DFT results

CsMnRuO₆ in P-31m, no. 162 | PBEsol+DMFT | highest long-lived on-site d-electron moment in the paramagnetic (PM) phase 1.616 μ_B | largest unscreened (instantaneous) d-shell local moment 2.310 μ_B
Nb₄O₅ in P4₂/nmc, no. 137, -2.4% isotropic strain within the (110) plane | PBEsol+DMFT | highest long-lived on-site d-electron moment in the paramagnetic (PM) phase 0.074 μ_B | largest unscreened (instantaneous) d-shell local moment 1.575 μ_B | quasiparticle mass enhancement 1.131
LaNi₃PtAl₆ in Amm2, no. 38 | PBEsol+DMFT | highest long-lived on-site d-electron moment in the paramagnetic (PM) phase 0.042 μ_B | largest unscreened (instantaneous) d-shell local moment 0.972 μ_B | quasiparticle mass enhancement 1.082
Cr₄CoNiB₄ in Pmmm, no. 47, +1% isotropic strain within the (100) plane | PBEsol+DMFT | highest long-lived on-site d-electron moment in the paramagnetic (PM) phase 0.244 μ_B | largest unscreened (instantaneous) d-shell local moment 1.942 μ_B | quasiparticle mass enhancement 1.315
Ti₂S₃ in R-3c, no. 167 | PBEsol+DMFT | highest long-lived on-site d-electron moment in the paramagnetic (PM) phase 0.240 μ_B | largest unscreened (instantaneous) d-shell local moment 1.524 μ_B | quasiparticle mass enhancement 1.278
CaNi4Sb2 in R-3m | PBEsol+DMFT | highest long-lived on-site d-electron moment in the paramagnetic (PM) phase 0.099 μ_B | largest unscreened (instantaneous) d-shell local moment 0.983 μ_B | quasiparticle mass enhancement 1.502
MgCdRh₈Zn₄Sn₂ in I4/mmm, no. 139 | PBEsol+DMFT | highest long-lived on-site d-electron moment in the paramagnetic (PM) phase 0.062 μ_B | largest unscreened (instantaneous) d-shell local moment 1.077 μ_B | quasiparticle mass enhancement 1.142
CrSb₂Se₆ in R3, no. 146 | PBEsol+DMFT | highest long-lived on-site d-electron moment in the paramagnetic (PM) phase 3.006 μ_B | largest unscreened (instantaneous) d-shell local moment 3.289 μ_B
MgCrIn₄Se₈ in R3m, no. 160 | PBEsol+DMFT | highest long-lived on-site d-electron moment in the paramagnetic (PM) phase 3.775 μ_B | largest unscreened (instantaneous) d-shell local moment 3.924 μ_B
Ru₃Co₂ in I4/mmm, no. 139, ε_[001] = +1.2%, uniaxial | PBEsol+DMFT | highest long-lived on-site d-electron moment in the paramagnetic (PM) phase 0.555 μ_B | largest unscreened (instantaneous) d-shell local moment 1.588 μ_B | quasiparticle mass enhancement 1.663
V₂AlO₆ in C2/m, no. 12, in the V₂InO₆ lattice | PBEsol+DMFT | highest long-lived on-site d-electron moment in the paramagnetic (PM) phase 0.433 μ_B | largest unscreened (instantaneous) d-shell local moment 1.506 μ_B | quasiparticle mass enhancement 1.679
SrCoS2 in P4/nmm | PBEsol+DMFT | highest long-lived on-site d-electron moment in the paramagnetic (PM) phase 0.621 μ_B | largest unscreened (instantaneous) d-shell local moment 1.544 μ_B | quasiparticle mass enhancement 1.918
Mn₆C₂O in P4₂/mnm, no. 136 | PBEsol+DMFT | highest long-lived on-site d-electron moment in the paramagnetic (PM) phase 2.951 μ_B | largest unscreened (instantaneous) d-shell local moment 3.285 μ_B
Co₅Pd₃ in R3m, no. 160, at 5 gigapascals | PBEsol+DMFT | highest long-lived on-site d-electron moment in the paramagnetic (PM) phase 1.769 μ_B | largest unscreened (instantaneous) d-shell local moment 1.950 μ_B
Mn₂Zn₂N in P4/mmm, no. 123, in the Mn₂Cu₂N lattice | PBEsol+DMFT | highest long-lived on-site d-electron moment in the paramagnetic (PM) phase 3.265 μ_B | largest unscreened (instantaneous) d-shell local moment 3.425 μ_B
V₃RuNi₃Si₅ in R3m, no. 160 | PBEsol+DMFT | highest long-lived on-site d-electron moment in the paramagnetic (PM) phase 0.628 μ_B | largest unscreened (instantaneous) d-shell local moment 2.019 μ_B | quasiparticle mass enhancement 1.473
Co₅Ni₂ in I4/mmm, no. 139, at 2 gigapascals | PBEsol+DMFT | highest long-lived on-site d-electron moment in the paramagnetic (PM) phase 0.807 μ_B | largest unscreened (instantaneous) d-shell local moment 1.615 μ_B | quasiparticle mass enhancement 2.128
Cr₄Al₁₁ in P-1, no. 2, ε_[100] = +2.4%, uniaxial | PBEsol+DMFT | highest long-lived on-site d-electron moment in the paramagnetic (PM) phase 1.690 μ_B | largest unscreened (instantaneous) d-shell local moment 2.545 μ_B
NiAuSn₂ in P2₁/m, no. 11 | PBEsol+DMFT | highest long-lived on-site d-electron moment in the paramagnetic (PM) phase 0.020 μ_B | largest unscreened (instantaneous) d-shell local moment 0.947 μ_B | quasiparticle mass enhancement 1.094
double perovskite Ba₂MoNiO₆ | PBEsol+DMFT (remark: not the ground state) | highest long-lived on-site d-electron moment in the paramagnetic (PM) phase 1.847 μ_B | largest unscreened (instantaneous) d-shell local moment 1.898 μ_B
MnFeGe in P6₃/mmc, no. 194 | PBEsol+DMFT | highest long-lived on-site d-electron moment in the paramagnetic (PM) phase 2.618 μ_B | largest unscreened (instantaneous) d-shell local moment 2.996 μ_B
TiMn₂Fe₅ in I4/mmm, no. 139, at 10 gigapascals | PBEsol+DMFT | highest long-lived on-site d-electron moment in the paramagnetic (PM) phase 0.608 μ_B | largest unscreened (instantaneous) d-shell local moment 2.029 μ_B | quasiparticle mass enhancement 1.787
FeInO₄ in P2₁/c, no. 14 | PBEsol+DMFT | highest long-lived on-site d-electron moment in the paramagnetic (PM) phase 2.899 μ_B | largest unscreened (instantaneous) d-shell local moment 3.162 μ_B
Hf2Ni2GaBi in P-4m2, on the lattice of Hf2Pt2GaBi | PBEsol+DMFT | highest long-lived on-site d-electron moment in the paramagnetic (PM) phase 0.017 μ_B | largest unscreened (instantaneous) d-shell local moment 1.015 μ_B
FeZn₆Ga₆ in C2/m, no. 12 | PBEsol+DMFT | highest long-lived on-site d-electron moment in the paramagnetic (PM) phase 0.752 μ_B | largest unscreened (instantaneous) d-shell local moment 1.846 μ_B | quasiparticle mass enhancement 1.416
Zr3NbN in Pm-3m | PBEsol+DMFT | highest long-lived on-site d-electron moment in the paramagnetic (PM) phase 0.140 μ_B | largest unscreened (instantaneous) d-shell local moment 1.797 μ_B | quasiparticle mass enhancement 1.064
Ba₂CoZnN₂ in Pmmm, no. 47 | PBEsol+DMFT | highest long-lived on-site d-electron moment in the paramagnetic (PM) phase 1.455 μ_B | largest unscreened (instantaneous) d-shell local moment 1.886 μ_B | quasiparticle mass enhancement 5.864
Mn₂Fe₂Ni₃ in R3m, no. 160 | PBEsol+DMFT | highest long-lived on-site d-electron moment in the paramagnetic (PM) phase 1.701 μ_B | largest unscreened (instantaneous) d-shell local moment 2.554 μ_B | quasiparticle mass enhancement 2.442
ScVSb in I4/mmm | PBEsol+DMFT | highest long-lived on-site d-electron moment in the paramagnetic (PM) phase 0.620 μ_B | largest unscreened (instantaneous) d-shell local moment 2.034 μ_B | quasiparticle mass enhancement 1.448
VMoB₂ in Amm2, no. 38 | PBEsol+DMFT | highest long-lived on-site d-electron moment in the paramagnetic (PM) phase 0.142 μ_B | largest unscreened (instantaneous) d-shell local moment 1.763 μ_B | quasiparticle mass enhancement 1.152
CoPtAs in P4/nmm, no. 129 | PBEsol+DMFT | highest long-lived on-site d-electron moment in the paramagnetic (PM) phase 0.088 μ_B | largest unscreened (instantaneous) d-shell local moment 1.374 μ_B | quasiparticle mass enhancement 1.193
NbCo4Al3 in I4/mmm | PBEsol+DMFT | highest long-lived on-site d-electron moment in the paramagnetic (PM) phase 0.345 μ_B | largest unscreened (instantaneous) d-shell local moment 1.701 μ_B | quasiparticle mass enhancement 1.668